* *COOH → *CO2 + *H over Ru(0001): rev-vdW-DF2 O–H distance in the transition state, breaking bond 1.40 angstrom, magnitude of the imaginary vibrational wavenumber at the saddle point, slab kept rigid 1252 cm^-1, total net Bader charge of the adsorbed species in the TS geometry -0.74 e, ZPE correction to the forward barrier -0.24 eV
* *CH3OH → *CH3O + *H over W(110): rev-vdW-DF2 O–H distance in the transition state, breaking bond 1.19 angstrom, magnitude of the imaginary vibrational wavenumber at the saddle point, slab kept rigid 1141 cm^-1, total net Bader charge of the adsorbed species in the TS geometry -0.34 e, ZPE correction to the forward barrier -0.18 eV
* dissociation of adsorbed CH2OH into adsorbed HCHO and H on the Al/Sc-terminated Al3Sc(111) surface: rev-vdW-DF2 O–H distance in the transition state, breaking bond 1.37 angstrom, magnitude of the imaginary vibrational wavenumber at the saddle point, slab kept rigid 1289 cm^-1, total net Bader charge of the adsorbed species in the TS geometry -1.35 e, ZPE correction to the forward barrier -0.18 eV
* H2O* + Cl* reaction yielding HCl* + OH* on the Si-terminated (021) face of TiSi2 in the C49 structure (axis convention a < c < b): rev-vdW-DF2 O–H distance in the transition state, breaking bond 1.27 angstrom, hydrogen-chlorine distance in the activated complex (bond being formed) 1.54 angstrom, magnitude of the imaginary vibrational wavenumber at the saddle point, slab kept rigid 543 cm^-1, total net Bader charge of the adsorbed species in the TS geometry -0.77 e, ZPE correction to the forward barrier -0.14 eV
* the reaction H2O2* → OOH* + H* on Cu(111): rev-vdW-DF2 (remark: a lower path, on which other bonds change too, may exist) O–H distance in the transition state, breaking bond 1.53 angstrom, magnitude of the imaginary vibrational wavenumber at the saddle point, slab kept rigid 820 cm^-1, total net Bader charge of the adsorbed species in the TS geometry -0.49 e, ZPE correction to the forward barrier -0.19 eV
* decomposition of surface-bound CH3C(C)OH to CH3C(C)O* and H* on Ru/Si-terminated CsCl-type RuSi (110): rev-vdW-DF2 O–H distance in the transition state, breaking bond 1.49 angstrom, magnitude of the imaginary vibrational wavenumber at the saddle point, slab kept rigid 697 cm^-1, total net Bader charge of the adsorbed species in the TS geometry -0.98 e, ZPE correction to the forward barrier -0.19 eV
* H2O* + Cl* -> HCl* + OH* on Mo (321): rev-vdW-DF2 O–H distance in the transition state, breaking bond 1.69 angstrom, hydrogen-chlorine distance in the activated complex (bond being formed) 1.38 angstrom, magnitude of the imaginary vibrational wavenumber at the saddle point, slab kept rigid 94 cm^-1, total net Bader charge of the adsorbed species in the TS geometry -0.65 e, ZPE correction to the forward barrier -0.10 eV
* Langmuir–Hinshelwood step H2O* + Cl* → HCl* + OH* on the Si-terminated (10-11) plane of hexagonal-phase MoSi2: rev-vdW-DF2 O–H distance in the transition state, breaking bond 1.33 angstrom, hydrogen-chlorine distance in the activated complex (bond being formed) 1.48 angstrom, magnitude of the imaginary vibrational wavenumber at the saddle point, slab kept rigid 267 cm^-1, total net Bader charge of the adsorbed species in the TS geometry -0.75 e, ZPE correction to the forward barrier -0.12 eV
* dissociation of adsorbed H2O into adsorbed OH and H on the Co/Si-terminated CoSi2(110) surface: rev-vdW-DF2 O–H distance in the transition state, breaking bond 1.26 angstrom, magnitude of the imaginary vibrational wavenumber at the saddle point, slab kept rigid 1239 cm^-1, total net Bader charge of the adsorbed species in the TS geometry -0.41 e, ZPE correction to the forward barrier -0.17 eV
* elementary step OH(ads) → H(ads) + O(ads) on the Si-terminated (011) surface of MnP-type RhSi (axes b < a < c): rev-vdW-DF2 O–H distance in the transition state, breaking bond 1.62 angstrom, magnitude of the imaginary vibrational wavenumber at the saddle point, slab kept rigid 694 cm^-1, total net Bader charge of the adsorbed species in the TS geometry -1.18 e, ZPE correction to the forward barrier -0.16 eV
* loss of one H atom from adsorbed CH2OH to the surface, forming HCHO* and H*, on Al-terminated CuAl2(001) (θ phase): rev-vdW-DF2 O–H distance in the transition state, breaking bond 1.29 angstrom, magnitude of the imaginary vibrational wavenumber at the saddle point, slab kept rigid 1241 cm^-1, total net Bader charge of the adsorbed species in the TS geometry -1.54 e, ZPE correction to the forward barrier -0.17 eV
* *CH3OH → *CH3O + *H over Co(0001): rev-vdW-DF2 O–H distance in the transition state, breaking bond 1.30 angstrom, magnitude of the imaginary vibrational wavenumber at the saddle point, slab kept rigid 1260 cm^-1, total net Bader charge of the adsorbed species in the TS geometry -0.35 e, ZPE correction to the forward barrier -0.21 eV